First-principles data

formula & space group & theory & τe at 2 eV (G₀W₀) [fs] & electron IMFP at 2 eV (G0W0) [nm] & electron IMFP at 5 eV (G0W0) [nm] & inelastic lifetime τ of 2 eV holes in the G0W0 approximation [fs] & hole IMFP at 2 eV (G0W0) [nm] \\
\hline
Pd₆Au₃In & #11 & G0W0 from r2SCAN & 9.9 & 9.3 & 2.11 & 2.5 & 0.4 \\